DFT results

| Crystal | Space group | Case | Functional | Remark | Energy change ΔE on forming the pair from isolated defects [eV] |
|---|---|---|---|---|---|
| monoclinic IrPt₅Pd₄Si₅ | C2, No. 5 | far pair | r²SCAN+SOC | doubtful: it includes the strain energy of another functional's geometry | -0.087 |
| monoclinic Hf₈Zr₂C₇N | Cc, No. 9 | far pair | r²SCAN+SOC | doubtful: it includes the strain energy of another functional's geometry | -0.001 |
| trigonal Mg₉Zr₃Zn₂Cu₂₂ | P31m, No. 157 | middle pair | PET-MAD-S 1.6 (machine-learned potential) | - | 0.128 |
| monoclinic Mg₇AgSi₄ | Cm, No. 8 | far pair | HSEsol | doubtful: it includes the strain energy of another functional's geometry | 0.060 |
| monoclinic Bi₃Sb₃O₃AsS₅ | Cm, No. 8 | far pair | MACE-MPA-0+D3(BJ) (machine-learned potential) | doubtful: the cells may differ in a second way, such as a distortion that only some of them made, so their differences needn't come from the stated change | 1.031 |
| orthorhombic ZnRu₇Si₈ | Cmmm, No. 65 | middle pair | HSE06 | doubtful: it includes the strain energy of another functional's geometry | -0.228 |
| NaMg7C12 | C2/m | close pair | mBEEF | doubtful: it includes the strain energy of another functional's geometry | -0.186 |
| Mg2Pb4Se5I | P2/m | close pair | TM | doubtful: it includes the strain energy of another functional's geometry | -0.173 |
| YSc6InSiN7 | P-1 | middle pair | r2SCAN | - | -0.694 |
| triclinic Ga₂Al₉InP₆Sb₆ | P1, No. 1 | close pair | LDA | doubtful: it includes the strain energy of another functional's geometry | 0.007 |
| monoclinic Tl₅HgNb₂S₈ | C2, No. 5 | middle pair | HSE06 | doubtful: it includes the strain energy of another functional's geometry | -0.950 |
| triclinic Mg₇CoGe₆O₂₁ | P1, No. 1 | far pair | SevenNet-0 (machine-learned potential) | - | 0.612 |
| triclinic Cs₆Na₃Ir₃O₂Cl₁₆ | P1̄, No. 2 | far pair | LC-ωPBE | doubtful: it includes the strain energy of another functional's geometry | -0.047 |
| triclinic Ga₃Al₁₀Zn₂P₆As₉ | P1, No. 1 | close pair | r2SCAN | doubtful | -0.003 |
| trigonal Zr₉Si₁₅Ge₂C₂₂ | P3, No. 143 | close pair | PBEsol | doubtful: the cells may differ in a second way, such as a distortion that only some of them made, so their differences needn't come from the stated change | 1.187 |
| trigonal Y₂₁Se₁₂Cl₂ | P3̄, No. 147 | far pair | HSE06 | doubtful: it includes the strain energy of another functional's geometry | 0.023 |
| Ge2Si13As | P1 | far pair | vdW-DF2 | doubtful: it includes the strain energy of another functional's geometry | -0.019 |
| triclinic Zn₁₁CdS₂Se₁₀ | P1, No. 1 | middle pair | PBEsol | doubtful: the reference from which the result counts may be unsound | -0.096 |
| trigonal SnPd₇Te₈ | P3m1, No. 156 | close pair | HSEsol | doubtful: it includes the strain energy of another functional's geometry | -0.181 |
| monoclinic Pd₂Au₁₆In₉ | Cm, No. 8 | middle pair | r²SCAN+SOC | doubtful: it includes the strain energy of another functional's geometry | -0.046 |
| orthorhombic AlPt₁₃Pd₂ | Amm2, No. 38 | close pair | MACE-MPA-0 (machine-learned potential) | - | 0.156 |
| Zn4In4PO9 | Cm | far pair | HSE06 | doubtful: it includes the strain energy of another functional's geometry | -0.727 |
| YIn7P8 | P4/mmm | far pair | HSE06 | doubtful: it includes the strain energy of another functional's geometry | -0.035 |
| In6Al5GeP10Sb2 | Cm | far pair | PET-MAD-S 1.6 (machine-learned potential) | - | 0.158 |
| monoclinic Ga₂Al₅GeSb₈ | C2, No. 5 | far pair | PBEsol | doubtful | -0.041 |
| triclinic Ba₄BO₇ | P1, No. 1 | far pair | mBEEF | doubtful: it includes the strain energy of another functional's geometry | -0.763 |
| AlPd11Sn4 | P4/mmm | middle pair | PBEsol | doubtful | 1.107 |
| Ga9Al16Pb2P18As9 | Cm | close pair | PET-OMat-S (machine-learned potential) | doubtful: the cell, or its vacuum, may be too small for this result | 0.253 |
| monoclinic In₃Si₃PTe₈ | C2/m, No. 12 | far pair | HSE06+D3(BJ) | doubtful: it includes the strain energy of another functional's geometry | -0.164 |
| Ga9TeSe5S3 | P3 | far pair | MACE-MPA-0 (machine-learned potential) | doubtful: it includes the strain energy of another functional's geometry | -0.146 |
| In4Al7GeP12 | P1 | middle pair | MACE-MPA-0+D3(BJ) (machine-learned potential) | - | 0.126 |
| LuGaB2O5N | P1 | close pair | r²SCAN+D3(BJ)-ATM | doubtful: it includes the strain energy of another functional's geometry | -0.195 |